Simulation summary

Task: estimate the GGA-PBEsol result for Ti3MoC4 (R-3m).
Answer: bulk modulus K 292 GPa

Q: What does PET-MAD-S 1.6 (machine-learned potential) give for V4AlSnC2 (P-6m2) (remark: without LO-TO splitting)?
A: The highest Γ-point phonon frequency is 657 1/cm.

Task: estimate the HSE result for Pt3Al (Pm-3m) (+1.6% biaxial strain in the (110) plane).
Answer: theoretical energy gap 0.00 eV

Task: estimate the r2SCAN-L result for Ti2WNi (P4/mmm).
Answer: mean atomic volume 14.8 Å^3/atom

Q: What does HSEsol give for CuInTi (P63mc) (in the HfCuIn lattice)?
A: The DOS near E_F (about ±0.2 eV) is 0.260 states/eV per atom.

Task: estimate the sX-LDA result for BiSbSe2Te (P21/m).
Answer: mean atomic volume 28.7 Å^3/atom

Task: estimate the RS-DDH result for SSeSi (C2/m) (at 1 GPa).
Answer: theoretical energy gap 3.71 eV

Q: What does mBEEF give for Al4As4GaSb (I-4m2)?
A: The formation energy per atom is -0.52 eV per atom.

Task: estimate the GGA-PBEsol result for CaHInSi (P3m1).
Answer: G_VRH 33.30 GPa, Young's modulus (Voigt–Reuss–Hill average) 81.62 GPa, elastic stiffness coefficient c11 126.8 GPa, elastic stiffness coefficient c12 43.01 GPa and elastic stiffness coefficient c13 23.11 GPa

Task: estimate the DFT-LDA result for PdIrGe (P4/nmm).
Answer: mean atomic volume 15.1 Å^3/atom

Task: estimate the GGA-PBEsol result for δ′-NTi2.
Answer: DOS near E_F (about ±0.2 eV) 0.414 states/eV per atom

Task: estimate the SevenNet-0 (machine-learned potential) result for As2BaTi (P63/mmc) (+1.2% (0001) biaxial strain).
Answer: lowest q = 0 optical phonon frequency ν_opt (minus sign if imaginary) 50.89 1/cm

Task: estimate the HSE result for Cd3SeTe3Zn (R3m) (-0.75% (10-10) biaxial strain).
Answer: mean atomic volume 31.8 Å^3/atom

Task: estimate the PET-MAD-S 1.6 (machine-learned potential) result for Zr3RhZn3Ge2 (P-62m).
Answer: lowest q = 0 optical phonon frequency ν_opt (minus sign if imaginary) 114.4 1/cm

Task: estimate the TPSS result for B2 IrSc (Pm-3m).
Answer: theoretical energy gap 0.00 eV

Q: What does r²SCAN give for CoCrTa2 (Fm-3m) (remark: without LO-TO splitting)?
A: The highest Γ-point phonon frequency is 273 1/cm.